{"compound": "WMo3Se8", "space_group": "#25", "system": "(010) plane strained biaxially by -1.2%", "method": "rev-vdW-DF2", "distance from Mo to its farthest first-shell neighbor [angstrom]": 2.534, "strain perpendicular to the (010) plane [%]": 0.574}
{"compound": "molybdic oxide", "space_group": "#33", "method": "LDA", "distance from Mo to its farthest first-shell neighbor [angstrom]": 2.139}
{"compound": "VMo3C2", "space_group": "#7", "system": "(001) plane strained biaxially by +1%", "method": "PBEsol", "distance from Mo to its farthest first-shell neighbor [angstrom]": 2.132, "strain perpendicular to the (001) plane [%]": -0.807}
{"compound": "ZrMoO5", "space_group": "#6", "system": "(010) plane strained biaxially by +0.5%", "method": "PBE", "distance from Mo to its farthest first-shell neighbor [angstrom]": 2.246, "strain perpendicular to the (010) plane [%]": -0.102}
{"compound": "WMoTe4", "space_group": "#6", "system": "(001) plane strained biaxially by -1%", "method": "PBE+D3(BJ)", "distance from Mo to its farthest first-shell neighbor [angstrom]": 2.844, "strain perpendicular to the (001) plane [%]": 1.661}
{"compound": "WMoN2", "space_group": "#51", "system": "+3% uniaxial deformation along [010]", "method": "r2SCAN", "distance from Mo to its farthest first-shell neighbor [angstrom]": 2.201, "average transverse strain [%]": -0.730}
{"compound": "W2Mo3", "space_group": "#12", "system": "+1% uniaxial deformation along [001]", "method": "r2SCAN", "distance from Mo to its farthest first-shell neighbor [angstrom]": 2.769, "average transverse strain [%]": -0.309}
{"compound": "WMo2ReS8", "space_group": "Imm2", "method": "PBE+D3(BJ)", "distance from Mo to its farthest first-shell neighbor [angstrom]": 2.399}
{"compound": "Ti3MoCN3", "space_group": "#38", "system": "(001) plane strained biaxially by -1%", "method": "PBEsol", "distance from Mo to its farthest first-shell neighbor [angstrom]": 2.261, "strain perpendicular to the (001) plane [%]": 0.513}
{"compound": "WMo", "space_group": "Cmmm", "system": "-1.5% biaxial strain in the (001) plane", "method": "PBEsol", "distance from Mo to its farthest first-shell neighbor [angstrom]": 2.733, "strain perpendicular to the (001) plane [%]": 1.338}
{"compound": "Ta2WMo2", "space_group": "#12", "system": "(001) plane strained biaxially by +0.5%", "method": "PBEsol", "distance from Mo to its farthest first-shell neighbor [angstrom]": 2.771, "strain perpendicular to the (001) plane [%]": -0.561}
{"compound": "Sn2WMoS8", "space_group": "#25", "method": "PBE+D3(BJ)", "distance from Mo to its farthest first-shell neighbor [angstrom]": 2.428}